Calculated properties

| compound | space group | system | functional | remark | dissolution energy of Li from bulk Li (W-rich) [eV] | dissolution energy of Li from bulk Li (N-rich) [eV] |
|---|---|---|---|---|---|---|
| tungsten nitride WN | Pm$\bar{3}$m | point defect Li$_{W}$, element-rich limits at μ$_{i}$ = μ$_{i}$(pure element) or where a vacancy formation energy reaches zero, other compounds neglected | PBEsol on r2SCAN geometries | not checked against measurements | 1.81 | 0.72 |